AM05 predicts that pyrochlore Lu2Hf2O7 has a calculated Eg of 2.71 eV. DFT-PBEsol gives monoclinic CdHg3F8 (Pm) a Hill-averaged shear modulus GH of 17.40 GPa, a VRH-averaged elastic modulus E of 47.53 GPa, a highest phonon frequency at q = 0 for the cell used in the calculation of 374.5 1/cm, a HgF2–CdF2 mixing energy (Pnma endmembers as reference) of 0.995 meV/atom, a Poisson's ratio (Voigt–Reuss–Hill average) of 0.366 and an aggregate compressional wave velocity VP of 2.966 km s⁻¹. DFT (LDA) predicts that monoclinic GaY2ScN4 (Cm) has a formation energy from the elements of -1.67 eV/atom. r²SCAN+D3(BJ)-ATM+SOC predicts that triclinic Rb2ScInIBr5 (P1) has a calculated Eg of 2.35 eV. DFT-r2SCAN predicts that Al2P (P-3m1) has a density of states within about 0.2 eV of the Fermi energy of 0.363 states/eV per atom. DFT-r2SCAN predicts that Ba2BiSbO6 (C2/m) (+3% uniaxial strain along [100], other dimensions held) (remark: without LO-TO splitting) has a highest optical phonon frequency at Γ of 660 1/cm. DFT-r2SCAN gives Ru4Ni3PdP4 (P-43m) an atomic volume of 13.2 A^3/atom. optB88-vdW gives tetragonal HfZrRu2Sb2 (P-4m2) a softest optical mode frequency at q = 0 (negative if unstable) of 85.08 1/cm. DFT-PBEsol gives trigonal Pt3AuInSn (P3m1) (remark: without LO-TO splitting) a highest optical phonon frequency at Γ of 185 1/cm. SCAN gives TiIn3 (I4/mmm) (remark: doubtful: it includes the strain energy of another functional's geometry) a formation energy from the elements of -0.18 eV/atom. GFN1-xTB (tight binding) gives rhombohedral InAl4PAs4 (R3m) (biaxially strained by +1% in the (0001) plane) an atomic volume of 22.8 A^3/atom. HSE12s gives Ru5Ge2Si3 (P4/mmm) a calculated Eg of 0.00 eV. DFT-HSE06 predicts that monoclinic Y2GaCu3O6 (C2/m) has a calculated Eg of 3.37 eV. PET-OMAD-S (machine-learned potential) predicts that trigonal Cs2AgIrCl6 (P-3m1) has a formation energy from the elements of -1.17 eV/atom. TM gives Ti3Ir2NiAl3 (P-62m) a density of states within about 0.2 eV of the Fermi energy of 0.336 states/eV per atom. DFT-PBEsol predicts that hexagonal Pd5In (P-6m2) has an electron-phonon resistivity at 300 K of 29.3 micro-ohm cm.